formula & space group & case & functional & remark & result \\
\hline
fluorinated wz-ZnO(101̄0) (11.9 F/nm²) with adsorbed RuO₄ & - & coverage 0.75 per nm², intact & r2SCAN+rVV10 & the surface is metastable, as it has a lower form & adsorption-induced deformation energy of the surface 0.49 eV; deformation energy of the adsorbate 0.09 eV; interaction energy of adsorbate and substrate frozen in their adsorbed geometries -1.31 eV; change in nonlocal dispersion energy on adsorption -0.44 eV; ZPE change on adsorption 0.03 eV; harmonic wavenumber of the highest-frequency adsorbate mode 989 cm-1 \\
copper & Fm3̄m, #225 & Ta_Cu-O_i pair, 108-site supercell, 1.91 Å apart, sharing 4 host neighbours, O beside 5 Cu & r2SCAN & - & V_rel(pair) − ΣV_rel(isolated defects) 0.6 Å^3; max. displacement of a matrix atom 0.24 angstrom; Ta Bader charge 1.40 e; closest Ta-Cu contact 2.56 angstrom; off-center displacement of Ta 0.09 angstrom; O Bader charge -1.17 e \\
V_O in a-InGaZnO₄ & - & - & DD-PBE0 & a learned potential made the glass; may be too deep; leaves out levels buried in the valence band; some of its traps are shallow in r2SCAN, and may ionise in a larger cell & site-to-site spread (SD) of the occupied defect Kohn-Sham eigenvalue, charge state 0 0.42 eV \\
Y-doped rutile TiO₂ with 2 Y replacing Ti and 1 O vacancy per 8 formula units & - & lowest arrangement found, (110) film at -2% biaxial strain, space group Cm & PBEsol & not checked against measurements; for one orientation of the dopants; its symmetry isn't settled & computed energy band gap 2.78 eV \\
zincblende Si₀.₅Ge₀.₅ & F4̄3m, #216 & sulfur at the silicon position (SSi), an ordered alloy, charge 0 & r2SCAN & such values missed their lab check; one k-point can split like atoms by about 0.3 eV & mean Ge 2p BE shift vs. defect-free bulk in the initial-state approximation (2 atoms 2.5 Å from the defect centre, lower-valued of 2 groups at this distance) 0.35 eV; Ge 2p BE shift vs. defect-free bulk in the initial-state approximation (single atom 2.5 Å from the defect centre, higher-valued of 2 environments at this distance) 0.59 eV; initial-state Ge 2p core-level binding energy shift relative to the pristine crystal for an atom 2.6 Å from the defect center 0.34 eV \\
amorphous gallium zinc oxide (Ga:Zn = 1:2 in atomic ratio) with interstitial hydrogen & - & - & r2SCAN & a learned potential made the glass; not checked against measurements; the RPA puts such levels lower in energy & width (standard deviation) of the distribution of (+1/-1) transition levels over sites (charge -1 limited to the hydride form) 0.16 eV \\
dissociation of adsorbed SiI₃CH₃ into SiI₂CH₃* and I* on Si-terminated t-MoSi₂(112) (tetragonal) & - & - & RPBE//rev-vdW-DF2 & the reactant is unbound in this method, so this means little & transition-state energy relative to the adsorbed reactant 0.35 eV \\
AlN in the amorphous state & - & one Ar atom, at one cell's bottleneck, in a ring of 6 Al and 6 N atoms, centred 1.91 Å from the nearest atom of the undisturbed glass, closest contact Ar to Al 2.25 Å & rev-vdW-DF2 on r2SCAN+rVV10 geometries & not checked against measurements; a learned potential made the glass; bonds of the glass change; a lower path may be missing & permeation energy barrier ΔE_perm (top of the easiest pathway through the glass, with the free gas as zero) 7.28 eV \\
gaseous NHF & - & name: fluorohydridonitrogen & ωB97M-V//ωB97X-D3(BJ) & - & weight of F-centered 2p orbitals in the fragmented anion's excess-electron orbital 65 %; weight of N-centered 2p orbitals in the fragmented anion's excess-electron orbital 33 %; RMS orbital radius r_rms of the additional electron in the fragmented negative ion 1.6 angstrom \\
amorphous InGaZnO_x (In/Ga/Zn molar ratio 4/2/3) & - & O atom (bonded to 2 In and 2 Ga; 2.85 Å from the defect) at an O vacancy holding one H (charge -1; as H on metal; the missing O was bonded to 3 In and 1 Zn; nearest metals In at 2.2 Å, In at 2.2 Å, Zn at 2.3 Å, In at 2.3 Å and Ga at 3.2 Å) & LAK on r2SCAN geometries & such values missed their lab check; a learned potential made the glass; it may ionize in a larger cell; metals trap two of the electrons, and in HSE06 such forms are almost never as stable as charge +1 & C_Q(¹⁷O) 2.89 MHz \\
clean (001) face of HfO₂ in the monoclinic phase & - & C atom (bonded to 3 H and O) of intact adsorbed MeOH, coverage 0.95 per nm² & HSE06 ΔSCF on r2SCAN+rVV10 geometries & not checked against measurements; the surface is metastable, as it has a lower form; at best metastable, as a reacted form is lower & binding-energy shift of the C 1s XPS peak relative to C attached to 3 H and one O in gaseous methyl alcohol 0.06 eV \\
the gas-phase reaction AlMe(NH2)2 → AlMe(NH2) + NH2 & - & - & ωB97M-V//PBE0-D3(BJ) & not checked against measurements & bond dissociation energy at 298 K (as an enthalpy) 460.2 kJ/mol; reaction Gibbs free energy at 298 K and 1 bar 411 kJ/mol; reaction Gibbs free energy at 500 K and 1 bar 378 kJ/mol; reaction Gibbs free energy at 700 K and 1 bar 346 kJ/mol \\
a 3-atom Pt cluster on monolayer 1T-HfS2 & - & lowest form found, including any reaction with the surface & r2SCAN+rVV10 & it reacts with the surface, and a lower structure may well be missing & minimum Pt–Pt distance within the cluster 2.76 angstrom; d_min(S_surf) 2.33 angstrom; Bader charge transfer from the cluster to the support (positive when the cluster loses electrons) -0.75 e; sum of the Hirshfeld spin moments of the cluster atoms 0.0 μB; E_adh (vs. isolated cluster at its as-adsorbed geometry, positive if bound) 8.53 eV \\
additional gold atom in the amorphous Pd₇₈Cu₆Si₁₆ matrix & - & relaxed from the largest voids, mean over sites & PBEsol on r2SCAN geometries & the same calculation in r2SCAN missed its lab check; a learned potential made the glass; other atoms move most in some hops; some hops end in hardly any well; single hops understate the barrier to diffusion & E_m of the easiest single hop 0.79 eV \\
reaction of Si(CH₃)₄ with SiH₄ to form CH₃Si(CH₃)₂SiH₃ and CH₄ in the gas phase & - & - & ωB97M-V//ωB97X-D3(BJ) & not checked against measurements & enthalpy barrier at 298 K with respect to the free reactants on the singlet potential energy surface 328.7 kJ/mol \\
sphalerite zinc(II) selenide & - & aluminum at the zinc position (AlZn) & DD-RSH-CAM & this method missed its lab check & maximum stable charge state 1 e; minimum stable charge state 0.00 e \\